MoI$_4$ adsorbed on the (110) facet of Mo$_3$Si with Si as the terminating layer by detailed balance with unit sticking on RPBE//rev-vdW-DF2 (remark: the same calculation in rev-vdW-DF2 missed its lab check on binding energies) => log10 k$_{des}$ (s⁻¹) at 200 °C -2.1, log10 k$_{des}$ (s⁻¹) at 300 °C 1.5, log10 k$_{des}$ (s⁻¹) at 400 °C 4.0
orthorhombic (Pca2_1) Hf$_{0.5}$Zr$_{0.5}$O$_2$(111) ferroelectric capacitor with Ru(0001) electrodes at zero bias, film thickness 6 cation planes, ordered cation arrangement, misfit strain taken up by hcp Ru, sharp interfaces, no domain walls, P measured from cubic fluorite, O-rich upper interface (+1/2 per outermost cation), P toward the upper interface by r2SCAN+rVV10 (remark: not checked against measurements) => out-of-plane polarization at the film center normalized to the bulk value 122 %
hexagonal La2O3 (P-3m1), interstitial Li by HSE06 hybrid DFT (remark: a lower state may be missing; the carriers may be the host's own; a further charge may be stable; this method missed its lab check) => highest stable defect charge state 1 e, minimum stable charge q$_{min}$ 0.00 e
SiH2I2 adsorbed on bare monoclinic ZrO2(-111), coverage 0.75 per nm², reacted: split into SiH2I (on O and Zr) and I (on Zr), 1 I-Si bond opened by rev-vdW-DF2//r2SCAN+rVV10 (remark: not checked against measurements; other products may be lower) => energy of reactive adsorption from the gas phase, negative for exothermic adsorption -2.49 eV
single Pd adatom on a monolayer of Pd adopting the in-plane lattice of Cu(111) by RPBE (remark: the same calculation in r2SCAN+rVV10 missed its lab check on metal adatoms; the adatom is metastable, as it's lower once it enters or rearranges the surface; the added element's arrangement is assumed) => adatom binding energy relative to the free atom (negative = bound) -1.999 eV
monoclinic HfO2 (P21/c), B on Hf's site, charge -1, atom: O with 1 B at 1.36 Å and 2 Hf at 2.15 to 2.23 Å, 1.4 Å from the defect by r2SCAN ΔSCF (remark: such values missed their lab check) => ΔE$_B$(O 1s) relative to the same site in the perfect lattice 1.15 eV, O 1s XPS chemical shift vs. the mean of all oxygen sites in the defect-free crystal 0.91 eV, O 1s BE shift due to initial-state effects, relative to the same lattice site in the pristine bulk 0.53 eV, final-state contribution to the O 1s core-level shift relative to the same site in the perfect crystal 0.62 eV
reaction Al(CH3)* → Al* + CH3* on Al3Sc(111) by non-spin-polarized r2SCAN+rVV10//rev-vdW-DF2 in VASP (remark: the same calculation in rev-vdW-DF2 missed its lab check; these minima needn't be the lowest) => E$_{TS}$ − E$_{min}$, with min the local minimum just before the transition state 1.381 eV, reverse barrier from the local minimum just after the transition state 1.002 eV
methylated amorphous SiO2 (a model of SiOCH), with 2.8 Si-CH3 and 1.4 OH per nm², carrying the product of O-H* + Ru(PhEt)(Et-chd) → O-Ru(PhEt)(Et-chd·H)*, H2 adsorbed, surface cell area 1.45 nm², p = 10 Pa by transition-state theory on optB88-vdW//r2SCAN+rVV10 (remark: not checked against measurements; one patch of a glass that a learned potential made; the slab may have a lower form) => log10 of the equilibrium fractional coverage by the intact molecule at 250 °C, ignoring reactions -6.5
three-layer WS$_2$/MoS$_2$/WS$_2$ vdW heterostack with stacking order AbA-BcB-CbC (lowest layer first), stacking order: bottom → top, anions: uppercase, in-plane lattices: strained to match by optB86b-vdW (remark: not checked against measurements) => valence band maximum with respect to the top-surface vacuum level -5.498 eV, CBM energy referenced to the top-surface vacuum level -4.350 eV
amorphous In-Ga oxide (In:Ga = 1:2), Ga atom (neighbours O at 1.83, 1.87 and 1.88 Å; H at 1.59 Å; nearest metal In at 2.86 Å; 1.59 Å from the defect) at an O vacancy holding two H (charge +2; as one H on metal and a hydroxyl; the missing O was bonded to 1 In and 2 Ga; nearest metals Ga at 1.8 Å, In at 2.1 Å, Ga at 2.2 Å, In at 3.3 Å and Ga at 3.6 Å) by r2SCAN meta-GGA (remark: such values missed their lab check; a learned potential made the glass; the structure isn't a minimum in HSE06) => ⁷¹Ga quadrupole coupling constant (C_Q) -19.6 MHz, EFG asymmetry parameter η 0.44
low-density a-InGaZnO$_4$ (ρ = 4.75 g/cm³), In atom (neighbours O at 2.06, 2.07 and 2.07 Å; nearest metal Ga at 3.05 Å; 1.63 Å from the defect) with the most spin in its sphere at an O vacancy (charge +1; the missing O was bonded to 2 In and 1 Ga; nearest metals In at 1.6 Å, Ga at 1.9 Å, Zn at 2.5 Å, In at 2.8 Å and Ga at 3.0 Å) by LAK on r2SCAN geometries (remark: a learned potential made the glass; this form is never the stable one in HSE06) => integrated s spin density within the atom's PAW sphere 0.064 electrons, spin-up minus spin-down p occupancy of the atom's PAW sphere 0.086 electrons, d contribution to the atomic spin moment inside the PAW sphere 0.008 electrons
amorphous W36Si54N10, melt-quenched by DFT (PBEsol) (remark: a learned potential made the glass) => electronic density of states at the Fermi energy 0.39 states/(eV atom)
intact H$_2$ molecule in the interstitial space of amorphous In–Ga–Zn oxide (In/Ga/Zn = 1/4/1), ε$_F$ at the CBM, chemical potential taken from H$_2$ gas by HSE06 (relaxed in HSE06) (remark: a learned potential made the glass; not checked against measurements) => standard deviation of the formation energy across sites next to voids where H$_2$ remains intact (q = 0) 0.09 eV
monoclinic P21/c Hf$_{0.5}$Zr$_{0.5}$O$_2$ with 18.8% cation-site La doping and 4.69% of O sites vacant for charge compensation, zero pressure, one Hf$_{13}$Zr$_{13}$La$_6$O$_{61}$ SQS by HSE06 hybrid DFT (remark: not checked against measurements; the monoclinic phase is strongly distorted) => theoretical band-gap energy (counting any defect levels) 5.25 eV
wurtzite-structure GaN containing 8.33 at.% calcium and 8.33 at.% titanium relative to total cations, zero external stress, random alloy modelled by one Ga$_{40}$Ca$_4$Ti$_4$N$_{48}$ SQS, no domain walls by DFT (PBEsol) (remark: not checked against measurements) => stress-form piezoelectric constant (e33) 1.15 C/m², stress-form piezoelectric constant (e31) -0.33 C/m², stress-form piezoelectric constant (e15) -0.28 C/m², effective piezoelectric stress coefficient e$_{31}$,f of a clamped film -0.74 C/m²
InGaZnO4 (R3m) with Tl on 25% of the In sites (3.1×10²¹ cm⁻³), crystal with Ga and Zn in separate layers, periodic array of neutral dopants, at the undoped r2SCAN lattice, no spin-orbit coupling by LAK on r2SCAN geometries (remark: the same calculation in HSE06 missed its lab check) => theoretical energy gap change due to doping, between the band edges of host character -0.284 eV